[r²SCAN] Ti4ZnO2 (space group No. 63): volume per atom = 12.3 A^3/atom
[r2SCANh] KTaS5 (space group P21/c) (remark: without LO-TO splitting): highest-frequency Γ mode without LO–TO splitting = 533 cm⁻¹
[r2SCAN+rVV10] CdGaSbTe (space group No. 160): formation energy = -0.32 eV/atom
[r²SCAN] Heusler Ni2MnGe (space group No. 225), (111) surface: surface energy γ = 1.76 J/m2